Calculated properties

Formula; Symmetry; System; Theory; Remark; Result
Cu8Ga; I4/mmm; on the lattice of Pd8Ga; r2SCAN; doubtful; density of states within about 0.2 eV of the Fermi level 0.357 states/eV per atom
Cs₃H₂F; Immm, No. 71; biaxial ε∥ = -0.75%, (001) plane; DD-RSH-CAM+SOC; -; calculated band gap 5.42 eV
Cs₃AgBr₂; I4/mmm, No. 139; -; MACE-MPA-0 (machine-learned potential); -; lowest optical phonon at the zone centre (negative if imaginary) 18.34 cm⁻¹
HfZrGeP; R3m, No. 160; -; PBEsol; -; formation energy -1.00 eV per atom
Sr₄Se₃Te; I4/mmm, No. 139; -; PBEsol; -; "elastic constant C13 13.53 GPa; elastic constant C33 101.5 GPa; elastic constant C44 19.39 GPa; Poisson's ratio (Hill average) 0.238; longitudinal speed of sound in a polycrystal 4.066 km/s; transverse speed of sound in a polycrystal 2.384 km/s"
TaPtGa; F-43m; -; PET-OMAD-S (machine-learned potential); -; "shear modulus (Hill average) 66.75 GPa; Young's modulus (Hill average) 178.6 GPa; elastic constant C11 245.4 GPa; elastic constant C12 151.8 GPa; elastic constant C44 84.69 GPa; Poisson's ratio (Hill average) 0.337"
ScFe2In; Fm-3m; -; WC; -; "density of states within about 0.2 eV of the Fermi level 1.768 states/eV per atom; mean Fermi velocity 1.821 10⁵ m/s; spin polarisation near the Fermi level -58.45 %; largest spin moment on one atom 1.886 μB"
W₃VCN; Imm2, No. 44; -; MS-PBEl; -; volume 11.7 Å³ per atom
MgZnSSe; Pmm2, No. 25; biaxial ε∥ = -1%, (001) plane; MS0; -; volume 22.6 Å³ per atom
Ba₂CaScSb₂; P4̄m2, No. 115; -; PET-MAD-S 1.6 (machine-learned potential); -; "elastic constant C44 18.70 GPa; Poisson's ratio (Hill average) 0.268"
InGaTe3; P21/m; -; rVV10; -; formation energy -0.19 eV per atom
ScZnSn; Cmcm; -; optPBE-vdW; -; calculated band gap 0.00 eV
PdSn₂; Fm3̄m, No. 225; +3% [001] uniaxial strain, lateral dimensions fixed; r2SCAN; -; lowest optical phonon at the zone centre (negative if imaginary) 109.9 cm⁻¹
SnGeSeTe; P2₁/m, No. 11; +2% [010] uniaxial strain, lateral dimensions fixed; AK13; -; calculated band gap 0.93 eV
Au₂Sn; I4/mmm, No. 139; -; HSE12+SOC; -; density of states within about 0.2 eV of the Fermi level 0.225 states/eV per atom
YAgSSe; R3̄m, No. 166; -; PBEsol; -; bulk modulus 71 GPa
CdAlAsS; R3m; on the lattice of CdAlSbS; PBEsol; -; calculated band gap 0.66 eV
BeAg₂SnTe₄; I4̄, No. 82; -; HSE06; doubtful; electron effective mass 0.25 electron masses
AlGa₃Se₈; P1, No. 1; -; PET-OMat-S+D3(BJ) (machine-learned potential); -; bulk modulus 23 GPa
CsLiCdSe₂; I4̄m2, No. 119; -; PBEsol; -; electron effective mass 0.18 electron masses
AgAlSiSe₄; I4̄, No. 82; -; r2SCAN; -; static dielectric constant 8.5
Pb₃HgSe₂Te₂; R3m, No. 160; -; GFN1-xTB (tight binding); -; lowest optical phonon at the zone centre (negative if imaginary) 49.81 cm⁻¹
GeSi10C; P3m1; -0.75% biaxial strain in the (11-20) plane; GFN1-xTB (tight binding); -; lowest optical phonon at the zone centre (negative if imaginary) 39.08 cm⁻¹
K₄STe; R3̄m, No. 166; -; r2SCAN; -; calculated band gap 2.40 eV